Simulation summary

| formula | space group | functional | remark | net spin moment [μB/atom] |
|---|---|---|---|---|
| orthorhombic CsSnAs | Pnma, no. 62 | r2SCAN+rVV10 | - | 0.0 |
| tetragonal CsLiMnP2 | I-4m2, no. 119 | GGA-PBE | - | 0.0 |
| Ca3UO6 | P21/c | r2SCAN+U | - | 0.0 |
| Al3VO6 | Pc | GGA-PBE | - | 0.2 |
| orthorhombic CsThBrCl3F | Pnma, no. 62 | r2SCAN+rVV10 | - | 0.0 |
| cubic PtGaSi | F-43m, no. 216 | GGA-PBE | - | 0.0 |
| tetragonal CaRe2Ru2B4 | P-4, no. 81 | GGA-PBE | - | 0.0 |
| La2MgO4 | Cmce | r2SCAN meta-GGA | - | 0.0 |
| rhombohedral LaInTe2 | R-3m, no. 166 | HSE06 hybrid DFT | - | 0.0 |
| monoclinic Cs2BaBr4 | Cc, no. 9 | r2SCAN+rVV10 | - | 0.0 |
| triclinic Li4Ca3Si2N6 | P-1, no. 2 | GGA-PBEsol | - | 0.0 |
| Ba4CrF10 | P-1 | r2SCAN+U | the magnetic order is undecided | 0.3 |
| cubic AgF | F-43m, no. 216 | r2SCAN meta-GGA | - | 0.0 |
| monoclinic VPO4·H2O | C2/c, no. 15 | r2SCAN+U | - | 0.2 |
| tetragonal La3Co2N3 | I4/mmm, no. 139 | r2SCAN meta-GGA | - | 0.3 |
| GdB3O6 | P21 | r2SCAN meta-GGA | the magnetic order is undecided | 0.7 |
| YZr3C3N | P4/mmm | r2SCAN meta-GGA | - | 0.0 |
| rhombohedral YBiTeS2 | R3m, no. 160 | r2SCAN+rVV10 | - | 0.0 |
| Ag4Fe3O7 | R-3 | r2SCAN+U | the magnetic order is undecided | 0.1 |
| orthorhombic LuO(NO3) | Aem2, no. 39 | r2SCAN+D3 | - | 0.0 |
| monoclinic TlAlTe2 | C2/m, no. 12 | r2SCAN+rVV10 | - | 0.0 |
| tetragonal Na2Ga2SnS6 | I-42d, no. 122 | r2SCAN+rVV10 | - | 0.0 |
| orthorhombic HgSi2O5 | Cmm2, no. 35 | r2SCANh | - | 0.0 |
| cubic YbNi4Au | F-43m, no. 216 | r2SCAN meta-GGA | the magnetic order is undecided | 0.4 |
| monoclinic CaMn2O4 | P21/m, no. 11 | r2SCAN+U+rVV10 | - | 0.0 |
| monoclinic LiSr2Fe2N3 | C2/c, no. 15 | r2SCAN meta-GGA | - | 0.0 |
| Cs2ZrO3 | Cmcm | GGA-PBE | - | 0.0 |
| cubic VMnAs | F-43m, no. 216 | r2SCAN meta-GGA | - | 0.3 |
| MgVO3 | R-3 | GGA-PBEsol | - | 0.2 |
| hexagonal GdScTl | P63/mmc, no. 194 | r2SCAN meta-GGA | - | 2.7 |
| cubic Cr2O5 | I213, no. 199 | r2SCAN+U | - | 0.3 |
| tetragonal Hf3Ta2Ir3 | P4mm, no. 99 | r2SCAN meta-GGA | - | 0.0 |